Computed values

## Th2Sb3Se (P4mm)
DFT-PBEsol results
magnetization M: 0.00 μB per atom

## CdCuCsS2 (C2221)
r2SCAN+rVV10 results
density: 4.76 g/cm^3
E_coh per atom: 3.33 eV atom⁻¹

## ThBeSi (P-6m2)
DFT-PBEsol results
E_f: -0.65 eV atom⁻¹

## LiDyO2 (P21/c)
r2SCAN, of the electrons alone results
index of refraction (n): 1.869
birefringence δ: 0.032

## CsAg3S2 (P-3m1)
DD-r2SCANH with spin-orbit coupling results
DD-r²SCANH Eg(min. direct) − Eg(fundamental): 0.43 eV

## K2RbP (Fm-3m), temperature: 600, doping: 21
DFT-r2SCAN results
best-axis power factor S²σ at optimal electron doping at 600 K for a relaxation time of 10 fs: 5.0 μW/(cm K²)
hole conductivity effective mass at p = 10²¹ cm⁻³ and 600 K: 2.49 mₑ
p-type Fermi surface complexity factor Nv*K* (10²¹ cm⁻³, 600 K): 4.8
best-axis power factor S²σ at optimal hole doping at 600 K for a relaxation time of 10 fs: 68.6 μW/(cm K²)

## PtOs2B (P-3m1)
DFT-r2SCAN results
magnetization M: 0.00 μB per atom

## AlTlK2S4 (I-4)
DFT-r2SCAN results
volume: 27.5 Å³ per atom

## CuIn (P63/mmc)
DFT-r2SCAN results
E_f: 0.01 eV atom⁻¹

## Ga3K (I-4m2)
DD-RSH-CAM with spin-orbit coupling results
theoretical DD-RSH-CAM minimum direct gap minus fundamental gap: 0.12 eV

## CuNaSe (P63/mmc)
DFT-HSE06 results
theoretical VBM–CBM gap: 1.11 eV

## IrFeY (Imma)
DFT-r2SCAN results
square root of the Fermi-surface average of v_F²: 4.26 10⁵ m/s
squared plasma energy (ħω_p)² of the majority spin channel less that of the minority channel: 1.3 eV²